When an N atom (in C6H4N3; bonded to N and C) of reacted benzotriazole (split into C6H4N3 (on Hf) and H (on O)) on pristine monoclinic HfO2(-111) (coverage 0.76 per nm²) is calculated with r2SCAN ΔSCF on r2SCAN+rVV10 geometries (remark: not checked against measurements; other products may be lower), the core-level N 1s binding-energy shift (relative to N bonded to N and C in gaseous benzotriazole) is -1.00 eV, the initial-state part of the N 1s shift (relative to N bonded to N and C in gaseous benzotriazole) is 0.43 eV and the final-state (screening) part of the N 1s shift (relative to N bonded to N and C in gaseous benzotriazole) is -1.43 eV.
When an N atom (in Cl4H3N2Si2; bonded to H, N and Si; accepting an H bond from N) of the adsorbed product of the step N-Si(SiCl3)Cl2* + N2H4 → N-Si(SiCl3)Cl(NHNH2)* + HCl (earlier: Si2Cl6 binds at N-H and loses Cl as HCl; SiCl3 = trichlorosilyl) on β-Si3N4(0001) surface with 6.0 NH2 and 6.0 NH groups per nm² (coverage 0.67 per nm²) is calculated with HSE06 ΔSCF on r2SCAN+rVV10 geometries (remark: not checked against measurements; the product may have lower forms), the N 1s core-level shift (CLS) from the line of N with bonds to 2 H and to N in gas-phase N2H4 is -2.17 eV.
We ran r2SCAN ΔSCF on r2SCAN+rVV10 geometries on an N atom (in C8H18N2Ni; bonded to 2 C and Ni; one of 2 alike) of the adsorbed product of the step Si-H* + Ni(iPr-amd)2 → Si-Ni(iPr-amd)* + HiPr-amd (iPr-amd = N,N'-diisopropylacetamidinato) on H-terminated Si(100)-(2×1) (one H per dimer atom) (coverage 0.85 per nm²) (remark: not checked against measurements; the product may have lower forms) and found that its N 1s binding energy shift relative to N bonded to 3 H in gas-phase NH3 is -3.07 eV, its initial-state part of BE(N 1s) − BE(1s of N bonded to 3 H in NH3 gas) is 0.91 eV and its final-state term of ΔBE(N 1s) vs. gas-phase NH3 (reference N bonded to 3 H) is -3.98 eV.
When an N atom (bonded to 2 Al at 1.90 to 1.91 Å and 2 Ga at 1.95 to 1.97 Å; 3.2 Å from the defect's centre; 4.1 Å into the Al0.25Ga0.75N from the interface at the Ga face (0001) of Al0.25Ga0.75N) at an N vacancy (charge +1; 4.0 Å into the Al0.25Ga0.75N from the interface at the Ga face (0001) of Al0.25Ga0.75N) in a stack of Al2O3/Al0.25Ga0.75N(0001) is calculated with r2SCAN ΔSCF on HSE06 geometries (remark: atoms' shifts narrowly missed their lab check; one small model of the interface; the glass has partly ordered), the N 1s core-level shift relative to the mean binding energy inside defect-free Al0.25Ga0.75N is 0.25 eV.
When an N atom (bonded to 2 C, and to Pd of the surface) of intact adsorbed pyridine on bare Pd(111) surface (coverage 0.95 per nm²) is calculated with r2SCAN ΔSCF on r2SCAN+rVV10 geometries (remark: not checked against measurements), the core-level N 1s binding-energy shift (relative to N bonded to 2 C in gaseous pyridine, after adding the adsorbate-free surface's work function) is -1.44 eV, the initial-state part of the N 1s shift (relative to N bonded to 2 C in gaseous pyridine, after adding the adsorbate-free surface's work function) is 1.92 eV and the final-state (screening) part of the N 1s shift (relative to N bonded to 2 C in gaseous pyridine, after adding the adsorbate-free surface's work function) is -3.36 eV.
When an N atom (in H3N2; bonded to H and N, and to 2 Zn of the surface) of the adsorbed product of the step OH* + N2H4 → NHNH2* + H2O on hydroxylated (0001) surface of wurtzite ZnO with 5.6 bridging OH groups per nm² (coverage 0.92 per nm²) is calculated with PBEsol ΔSCF on r2SCAN+rVV10 geometries (remark: not checked against measurements; the slab has an unscreened polarization field; the product may have lower forms), the N 1s core-level shift (CLS) from the line of N with bonds to 2 H and to N in gas-phase N2H4 is -3.73 eV.
When an N atom (bonded to 3 N at 1.52 to 1.54 Å; 0.2 Å from the defect's centre; 6.0 Å into the GaN from the interface at the Ga face (0001) of GaN) at a Ga vacancy (charge +3; 6.1 Å into the GaN from the interface at the Ga face (0001) of GaN) in a stack of Al2O3/GaN(0001) is calculated with PBEsol ΔSCF on HSE06 geometries (remark: atoms' shifts narrowly missed their lab check; one small model of the interface; the glass has partly ordered; atoms move off their sites), the N 1s core-level shift relative to the same atom in the defect-free structure is 4.74 eV, the initial-state term of ΔE_B(N 1s) relative to the same atom in the defect-free model is 4.69 eV and the final-state (screening) contribution to the N 1s binding energy shift relative to the same atom in the defect-free structure is 0.05 eV.
We ran PBEsol ΔSCF on r2SCAN+rVV10 geometries on an N atom (in C12H33HfN4; bonded to H, 2 C and Hf) of reacted Hf(NEtMe)4 (turned into C12H33HfN4 (with H from the slab, on Ga and O)) on amorphous InGaZnO4 surface at a coverage of 6.9 OH per nm² (coverage 0.43 per nm²) (remark: not checked against measurements; one small patch, and a learned potential made the glass; the surface is metastable, as it has a lower form; other products may be lower) and found that its change in N 1s binding energy from its value for N bonded to 2 C and one Hf in tetrakis(ethylmethylamido)hafnium(IV) vapour is 1.51 eV.
When an N atom (in C2H6N; bonded to 2 C, and to 2 Ir of the surface) of the adsorbed product of the step Ti(NMe2)4 → Ti(NMe2)3* + NMe2* on bare Ir(111) (coverage 0.98 per nm²) is calculated with RPBE ΔSCF on r2SCAN+rVV10 geometries (remark: not checked against measurements; the product may have lower forms), the N 1s BE shift vs. N bonded to 2 C and Ti in Ti(NMe2)4(g) (adsorbate-free surface WF added) is 1.31 eV.
We ran r2SCAN ΔSCF on r2SCAN+rVV10 geometries on an N atom (in C10H24N3W; bonded to 2 C and W) of the adsorbed product of the step O-H* + W(NtBu)2(NMe2)2 → O-W(NtBu)2(NMe2)* + HNMe2 on hydroxylated α-Al2O3(0001) surface with 15.3 bridging OH groups per nm² (coverage 0.73 per nm²) (remark: not checked against measurements; the product may have lower forms) and found that its N 1s core-level shift relative to N bonded to 2 C and W in gas-phase W(NtBu)2(NMe2)2 is -1.69 eV, its initial-state part of the N 1s shift (relative to N bonded to 2 C and W in gaseous W(NtBu)2(NMe2)2) is -1.14 eV and its final-state (screening) part of the N 1s shift (relative to N bonded to 2 C and W in gaseous W(NtBu)2(NMe2)2) is -0.55 eV.
We ran HSE06 ΔSCF on r2SCAN+rVV10 geometries on an N atom (in H3N2; bonded to 2 H and N, and to In of the surface) of the adsorbed product of the step OH* + N2H4 → NHNH2* + H2O on bixbyite-phase In2O3(111) after hydroxylation, with 3.4 OH/nm² in bridging positions (coverage 0.56 per nm²) (remark: not checked against measurements; the product may have lower forms) and found that its N 1s core-level shift (CLS) from the line of N with bonds to 2 H and to N in gas-phase N2H4 is -0.77 eV.
When an N atom (in C2H6N; bonded to 2 C, and to 2 Pt of the surface) of the adsorbed product of the step SiMe3* → SiMe2* + Me* (earlier: SiMe3(NMe2) dissociates at its bond to NMe2) on bare Pt(111) surface (coverage 0.94 per nm²) is calculated with PBEsol ΔSCF on r2SCAN+rVV10 geometries (remark: not checked against measurements; the program warned about the relaxation's electronic state; the product may have lower forms), the core-level N 1s binding-energy shift (relative to N bonded to 2 C and Si in gaseous SiMe3(NMe2), after adding the adsorbate-free surface's work function) is 0.70 eV.